Simulation summary

formula, space group, system, method, remark, result
gaseous Hf(iPr)Cl3⁺, -, "doublet, cation of: trichloro(isopropyl)hafnium", ωB97X-D3(BJ), -, Hirshfeld atomic charge of Hf 0.73 e; q_Hirshfeld(iPr) 0.53 e; charge on each chlorine atom by Hirshfeld partitioning -0.09 e; Hf Hirshfeld spin population 0.18; Hirshfeld spin population on the isopropyl ligand 0.80; Hirshfeld ρs per Cl atom 0.00
"monoclinic (P21/c) HfO2:Si, 6.25% cation substitution, dopants in successive adjacent cation planes perpendicular to the polar phase's c direction", -, "supercell of Hf30Si2O64, σij = 0 for all components", r2SCAN+rVV10, -, "mean static k value at fixed strain 17.0; lowest principal clamped static permittivity ε^S 14.4; intermediate principal static dielectric constant (strain-clamped) 17.2; ε_max^S (static, largest principal value) 19.6"
unsupported (100) nanosheet comprising 6 cationic layers of antipolar Pbca-ZrO2, -, "4 adsorbed H2O per face per 27 Å² surface unit cell, indices based on a 10.1 × 5.3 × 5.1 Å unit cell", r2SCAN+rVV10, not checked against measurements, mean nearest-neighbor cation–anion distance in cation layer 1 from the surface (two-face average) 2.140 Å; mean nearest-neighbor cation–anion distance in cation layer 2 from the surface (two-face average) 2.151 Å; mean nearest-neighbor cation–anion distance in cation layer 3 from the surface (two-face average) 2.150 Å
K adatom on suspended graphene with a 5-7 tilt grain boundary (misorientation angle 21.8°), -, at the site where it adsorbs, r2SCAN+rVV10, -, "Bader effective charge of K, positive for electron loss 0.91 e; d_min(K–C) 2.92 Å"
bare NiAl(110), -, "MoO2Cl2 adsorbed, 0.92 nm² cell", transition-state theory on rev-vdW-DF2//r2SCAN+rVV10, not checked against measurements; a structure isn't fully relaxed, "activation energy for molecular desorption from the Arrhenius equation at 250 °C 2.29 eV; log10[k_des,mol (s⁻¹)] at 150 °C -8.8; log10[k_des,mol (s⁻¹)] at 250 °C -3.5; log10[k_des,mol (s⁻¹)] at 350 °C 0.0; log10[k_des,mol (s⁻¹)] at 450 °C 2.5"
"antipolar orthorhombic (Pbca) ZrO2 doped with 3.12 cat.% Ba, charge-compensated by oxygen vacancies on 1.56% of the O sites", -, "Zr31BaO63 SQS supercell, one configuration, matched to the polar phase's (111) plane at +3% biaxial strain, own lowest-energy orientation", r²SCAN, not checked against measurements, ΔE relative to the polar Pca2_1 film 9.9 meV per formula unit
4H-carborundum, P63mc, "iron in an interstitial position, spin magnetic moments of 2 and 1 μB in charge states 0 and -1, respectively", r²SCAN, such values missed their lab check, "PL FWHM (0 K, hole capture, initial charge -1) 0.33 eV"
"the aqueous conversion of [Fe(C6H5O3)(H2O)4]²⁺ (octahedral, sextet, ligand bound by 1 carbonyl O and 1 phenolic O) to [Fe(C6H6O3)(OH)(H2O)4]²⁺ (octahedral, sextet, ligand bound by 1 phenolic O, protonated at carbonyl O)", -, "balanced by liquid water; ligand, in any protonation state: maltolate", PBE0-D3(BJ)/SMD//B3LYP-D4 with no outer waters, not checked against measurements, standard free energy change ΔG° at 25 °C 27.2 kJ mol⁻¹
one Si atom filling a single Co vacancy 2.1 Å beneath the Al/Co-terminated (110) facet of CoAl, -, -, rev-vdW-DF2, "this method missed its lab check on pure metals; metastable, as a structure with a displaced host atom lies lower", "ΔE for host + Si(s) → host with Si replacing one Co + Co(s, ferromagnetic) 1.19 eV; E_segr from a like site at 4.1 Å depth to this site (negative if exothermic) -1.01 eV"
structurally rearranged fluorine-bearing amorphous HfO2 that has adsorbed 3.3 HF molecules per square nanometer, -, surface unit cell of 1.20 nm², r2SCAN+rVV10, "a rebuilt layer, which a real surface needn't reach; from a provisional projection; one patch of a glass that a learned potential made", "average ICOHP of intact back bonds to F and O before modification, for surface Hf that bonds to 3 added F -5.22 eV; post-modification mean ICOHP of intact back-bonds to F and O at surface Hf sites with 3 added F -4.80 eV"
a bilayer of WSSe (Se-W-S from the bottom) on WSSe (S-W-Se from the bottom) midway between AbA BcB and AbA CaC stacking, -, "sites lettered from the bottom, anions in capitals, in an applied vertical field D/ε0, positive upward, atoms held fixed", r2SCAN+rVV10, not checked against measurements, total energy referenced to the AbA BcB-stacked structure (both at 2 V/nm) 12.31 meV per unit cell
O-vacancy defect in a-In-Ga-Zn-O of metal composition In:Ga:Zn = 2:1:1 (atomic), -, "sample #3 (171 atoms), Fermi level at the CBM, relative to ½O2", HSE06 (relaxed in HSE06), a learned potential made the glass; not checked against measurements, formation energy at the most stable site in charge state +2 1.87 eV; formation energy at the most stable site in charge state 0 2.42 eV